{"formula": "SrRhPt", "sg": "Imma", "xc": "r2SCAN meta-GGA", "remark": "metallic, and in good metals electrons carry most of the heat", "Pugh's ductility index (B/G)": 2.16, "speed of sound (longitudinal) [km/s]": 4.33, "sound velocity v_T (shear mode) [km/s]": 2.32, "average speed of sound [km/s]": 2.59, "Debye characteristic temperature [K]": 287, "minimum lattice thermal conductivity κ_min [W/mK]": 0.69}
{"formula": "Br3ClCuTl2", "sg": "Immm, orthorhombic", "xc": "HSE06 hybrid DFT", "calculated smallest direct band-gap energy E_g,dir [eV]": 0.78}
{"formula": "As4La3Y", "sg": "Cmmm, orthorhombic", "xc": "r²SCAN+rVV10", "mean Bader basin volume V_Bader of La [Å³]": 22.6, "mean Bader basin volume V_Bader of Y [Å³]": 16.6, "mean Bader basin volume V_Bader of As [Å³]": 35.3}
{"formula": "WCo2Ir", "sg": "Ama2", "xc": "r2SCAN meta-GGA", "zz component of the W electric-field-gradient tensor in its principal axis system [×10²¹ V/m²]": 12.1, "η of the EFG at W": 0.08}
{"formula": "CoPrSb2", "sg": "P4/nmm, tetragonal", "xc": "r2SCAN meta-GGA", "mean Bader basin volume V_Bader of Pr [Å³]": 21.2, "mean Bader basin volume V_Bader of Co [Å³]": 14.6, "mean Bader basin volume V_Bader of Sb [Å³]": 30.2}
{"formula": "In4Zn", "sg": "I4/m, tetragonal", "xc": "r2SCAN meta-GGA", "n(Zn 3d) per atom summed over filled states": 10, "Zn 3d-band center vs. E_F (occupied states) [eV]": -7.45, "n(In 5s) per atom summed over filled states": 1.3, "In 5s-band center vs. E_F (occupied states) [eV]": -4.69, "n(In 5p) per atom summed over filled states": 1.9, "In 5p-band center vs. E_F (occupied states) [eV]": -3.72}
{"formula": "Au2MnZn", "sg": "P4/mmm, tetragonal", "xc": "r2SCAN meta-GGA", "modulus of the Mn atomic spin moment with SO coupling [μ_B]": 4.15}
{"formula": "RaO", "sg": "Fm-3m", "xc": "r2SCAN meta-GGA", "minimum radium–oxygen bond distance d_min [Å]": 2.87}
{"formula": "CaMg2O8Rh3", "sg": "R3m, rhombohedral", "xc": "r2SCAN meta-GGA", "Bader partial charge averaged over Ca sites [e]": 1.57, "Bader partial charge averaged over Mg sites [e]": 1.75, "Bader partial charge averaged over Rh sites [e]": 1.42, "Bader partial charge averaged over O sites [e]": -1.17}
{"formula": "Ca3Ga7Pd2", "sg": "R-3m, rhombohedral", "xc": "r2SCAN meta-GGA", "hyperbolic bandwidth [eV]": 0.00, "avg. Im ε_inter for λ from 800 to 2500 nm": 47}
{"formula": "Au3Cu4", "sg": "Immm, orthorhombic", "xc": "r2SCAN meta-GGA", "reflectance (λ = 450 nm) [%]": 54, "reflectance (λ = 550 nm) [%]": 64, "reflectance (λ = 633 nm) [%]": 69, "reflectance (λ = 650 nm) [%]": 71}
{"formula": "C11H6Fe3N2O8S2", "sg": "P-1", "xc": "r²SCAN+rVV10", "n(N 2p) per atom summed over filled states": 3.8, "band center ε_2p − E_VBM of occupied N states [eV]": -5.70, "n(H 1s) per atom summed over filled states": 0.6, "band center ε_1s − E_VBM of occupied H states [eV]": -6.48, "n(S 3p) per atom summed over filled states": 4.5, "band center ε_3p − E_VBM of occupied S states [eV]": -2.47}